Computed values

Task: estimate the PBEsol result for LiRaAgAs₂ (I4̄m2, no. 119) (remark: without LO-TO splitting).
Answer: highest zone-center phonon frequency 317 cm⁻¹

Q: What does MACE-MPA-0 (machine-learned potential) give for a neutral Sr antisite on the Sb site (Sr_Sb) in SrAu₄Sb (F4̄3m, no. 216) (24-atom supercell, referenced to the pure elements)?
A: The formation energy is -1.3 eV.

Task: estimate the r2SCAN result for a neutral F-site vacancy (V_F) (next to 1 H and 1 Mn) in K₂H₂MnOF₅ (P2₁/m, no. 11) (44-atom supercell, referenced to the pure elements) (remark: not the ground state).
Answer: formation energy 4.1 eV

Q: What does r2SCAN give for BaCuN (P4₂/mmc, no. 131)?
A: The lattice constant a is 3.775 Å and the lattice constant c is 8.205 Å.

Q: What does PBEsol give for a Fe-on-Si substitution (Fe_Si) in β1-trinickel silicide (1/8 substitution)?
A: The substitution energy is 2.2 eV.

Q: What does HSEsol give for a (0 0 1) slab of ordered SrSe₀.₈Te₀.₂ (I4/m, no. 87) (12.6-Å-thick slab)?
A: The electron affinity is 2.2 eV.

Task: estimate the r2SCAN result for Ga substituting for Ge in hexagonal MnCoGe (P63/mmc) (1 in 12).
Answer: density of states within about 0.4 eV of the Fermi level 0.478 states/eV per atom, spin polarisation near the Fermi level -6.80 %, net spin moment of the cell 51.58 μB and largest spin moment on one atom 3.646 μB

Q: What does HSEsol+SOC give for a (1 1 0) slab of BaCu₄P₂ (C2/m, no. 12) (3.8-Å-thick slab) (remark: doubtful: it includes the strain energy of another functional's geometry)?
A: The surface energy is 0.9 J/m².

Task: estimate the rSCAN result for Zr2CoPd3Ge3 (Amm2).
Answer: calculated band gap 0.0 eV

Q: What does PBEsol give for a Hg-on-Al substitution (Hg_Al) (11-fold site) in Ba₇Al₁₃ (P3̄m1, no. 164) (1/26 substitution)?
A: The substitution energy is -0.3 eV.

Q: What does r²SCAN+SOC give for a Nb-on-Pd substitution (Nb_Pd) (next to 9 Pd and 5 Ti) in Ti₃Pd₅ (P4/mmm, no. 123) (1/20 substitution) (remark: doubtful: it includes the strain energy of another functional's geometry)?
A: The substitution energy is 2.1 eV.

Task: estimate the r2SCAN result for the (11-20) surface of Rb4BeP2 (R-3m) (8.6 Å film).
Answer: surface energy 0.3 J/m²

Q: What does r2SCAN give for Zr₂Ni₄ZnAl (P3̄m1, no. 164)?
A: The density of states within about 0.2 eV of the Fermi level is 0.673 states/eV per atom.

Task: estimate the WC result for ordered Na₀.₅Li₂.₅TeF (I4/mmm, no. 139).
Answer: mean electron effective mass 0.46 electron masses

Task: estimate the HSE06 result for a neutral Ga vacancy in LaGa3 (P63/mmc) (24-atom cell).
Answer: density of states within about 0.4 eV of the Fermi level 0.322 states/eV per atom

Q: What does LDA give for a (0 1 0) slab of NiBi₃ (Pnma, no. 62) (8.2-Å-thick slab)?
A: The work function is 4.4 eV.